| Crystal | Symmetry | Case | Theory | Remark | Result |
|---|---|---|---|---|---|
| SrMgCu2Ga2 | P-3m1 | in the unit cell of SrMgAu2Ga2 | GGA-PBEsol | - | D(E) averaged from about 0.2 eV below to about 0.2 eV above EF 0.394 states/eV per atom; Drude plasma energy ħω_p averaged over directions 4.921 eV; Drude plasma frequency for light polarized in the basal plane 5.812 eV; bare c-axis plasma frequency ωp,c 2.256 eV; ρ0λ averaged over transport directions 14.95 10⁻¹⁶ Ω m²; in-plane ρ0 × λ (⊥ c) 11.21 10⁻¹⁶ Ω m² |
| HfNb2Mo3 | Amm2 | - | r²SCAN | - | D(E) averaged from about 0.2 eV below to about 0.2 eV above EF 0.860 states/eV per atom; Drude plasma energy ħω_p averaged over directions 6.499 eV; ρ0λ averaged over transport directions 7.194 10⁻¹⁶ Ω m² |
| La2OCl | R-3m | - | LDA (VWN) | - | D(E) averaged from about 0.2 eV below to about 0.2 eV above EF 0.709 states/eV per atom; mean Fermi velocity ⟨vF⟩ 3.928 10⁵ m/s |
| CeHI2 | P63/mmc | - | DFT-LDA | - | D(E) averaged from about 0.2 eV below to about 0.2 eV above EF 2.945 states/eV per atom; degree of spin polarisation around EF 99.84 %; largest on-site spin moment 0.898 Bohr magnetons |
| Ir2Ag5 | C2/m | - | r²SCAN | - | D(E) averaged from about 0.2 eV below to about 0.2 eV above EF 0.729 states/eV per atom |
| CoAsS | Pmn21 | +1.2% shear, axes [010] and [001] | OFR2 | - | D(E) averaged from about 0.2 eV below to about 0.2 eV above EF 0.055 states/eV per atom; E_strained − E_unstrained 0.861 meV/atom; shearing stress 1.590 GPa |
| Pt2Si | P-62m | - | revTPSS | - | D(E) averaged from about 0.2 eV below to about 0.2 eV above EF 0.207 states/eV per atom |
| Hf4ZnAlN2 | P-6m2 | - | SCAN+rVV10 | - | D(E) averaged from about 0.2 eV below to about 0.2 eV above EF 0.286 states/eV per atom |
| VFe3 | Pm-3m | - | GGA-PBEsol | doubtful | D(E) averaged from about 0.2 eV below to about 0.2 eV above EF 0.949 states/eV per atom; mean Fermi velocity ⟨vF⟩ 3.677 10⁵ m/s; degree of spin polarisation around EF -35.03 %; largest on-site spin moment 1.091 Bohr magnetons |
| epsilon1-Cu3Ge | - | (001) plane strained biaxially by +1.5% | GGA-PBEsol | - | D(E) averaged from about 0.2 eV below to about 0.2 eV above EF 0.264 states/eV per atom; average in-plane stress (tensile positive) 2.663 GPa |
| ZrSi2 | P6222 | - | r2SCAN+rVV10 | - | D(E) averaged from about 0.2 eV below to about 0.2 eV above EF 0.398 states/eV per atom; ΔE relative to Cmcm 165.2 meV/atom |
| ZnRh2In | Fm-3m | - | SG4 | - | D(E) averaged from about 0.2 eV below to about 0.2 eV above EF 0.320 states/eV per atom; mean Fermi velocity ⟨vF⟩ 6.751 10⁵ m/s |
| Ru2AuGa4 | I4/mmm | - | GGA-PBEsol | - | D(E) averaged from about 0.2 eV below to about 0.2 eV above EF 0.514 states/eV per atom; C11 170.4 GPa; C12 173.7 GPa; C13 119.8 GPa; C33 250.4 GPa; C44 71.69 GPa |
| Pb2Ge3C | Cm | at 6 GPa | r²SCAN | - | D(E) averaged from about 0.2 eV below to about 0.2 eV above EF 0.094 states/eV per atom |
| TiCu3 | P4/mmm | - | HSE | - | D(E) averaged from about 0.2 eV below to about 0.2 eV above EF 0.567 states/eV per atom; mean Fermi velocity ⟨vF⟩ 5.163 10⁵ m/s |
| V2Co3Ni | Cmmm | at 5 GPa | r2SCAN+rVV10 | - | D(E) averaged from about 0.2 eV below to about 0.2 eV above EF 1.088 states/eV per atom |
| MgCuZn2 | I4/mmm | - | HSE | - | D(E) averaged from about 0.2 eV below to about 0.2 eV above EF 0.206 states/eV per atom; mean Fermi velocity ⟨vF⟩ 12.71 10⁵ m/s |
| HfN | P-62m | - | GGA-PBEsol | - | D(E) averaged from about 0.2 eV below to about 0.2 eV above EF 0.631 states/eV per atom |
| In2NAs | R3m | - | r2SCAN+SOC | - | D(E) averaged from about 0.2 eV below to about 0.2 eV above EF 0.152 states/eV per atom; mean Fermi velocity ⟨vF⟩ 3.480 10⁵ m/s |
| Ca3AlO | Pm-3m | -1% uniaxial deformation along [110] | DFT-LDA | - | D(E) averaged from about 0.2 eV below to about 0.2 eV above EF 0.739 states/eV per atom |
| Mg2ScZrAu2In2 | P-4m2 | - | WC | - | D(E) averaged from about 0.2 eV below to about 0.2 eV above EF 0.357 states/eV per atom |
| V7W | I4/mmm | - | HISS | - | D(E) averaged from about 0.2 eV below to about 0.2 eV above EF 0.805 states/eV per atom |
| VCuAl | I4mm | on the lattice of TaCuAl | WC | - | D(E) averaged from about 0.2 eV below to about 0.2 eV above EF 0.663 states/eV per atom; mean Fermi velocity ⟨vF⟩ 2.909 10⁵ m/s |
| Cu2AlSi | Fm-3m | - | TM | doubtful | D(E) averaged from about 0.2 eV below to about 0.2 eV above EF 0.483 states/eV per atom; mean Fermi velocity ⟨vF⟩ 8.795 10⁵ m/s |